DFT-PBE predicts that hexagonal WC in P$\bar{6}$m2 (+2% biaxial strain parallel to (0001)) has an in-plane ρ$_0$ × λ (⊥ c) of 22.38 10⁻¹⁶ Ω m², a ρλ product along [001] of 34.02 10⁻¹⁶ Ω m², an E$_{strained}$ − E$_{unstrained}$ of 21.66 meV/atom and an average in-plane stress (σ$_{xx}$ + σ$_{yy}$)/2 (tensile > 0) of 15.86 GPa. DFT (LDA) predicts that BeTe in F-43m has a bulk modulus B$_0$ of 65 GPa. In experiments on it, the bulk modulus is 66.8 GPa. DFT-r2SCAN gives YRh$_2$ in Fd$\bar{3}$m an electronic DOS in a window of about ±0.2 eV centered on the Fermi energy of 0.537 states/eV per atom, a directionally averaged bare plasma frequency of 3.701 eV and a ⟨ρλ⟩ (orientational average) of 16.54 10⁻¹⁶ Ω m². DFT-PBEsol predicts that PbTiO3 in P4mm has a single-crystal elastic constant C13 of 78.82 GPa, a single-crystal elastic constant C33 of 54.92 GPa, a single-crystal elastic constant C44 of 57.82 GPa, a ν$_H$ of 0.263, a longitudinal acoustic velocity (polycrystalline average) of 4.300 km/s and an isotropic aggregate V$_S$ of 2.438 km/s. Measurements on it find a C13 of 77 GPa (single crystal, Brillouin scattering), a C33 of 70 GPa (single crystal, Brillouin scattering), a C44 of 65 GPa (single crystal, Brillouin scattering) and a Poisson's ratio of 0.2 (perovskite, ceramic, approximate).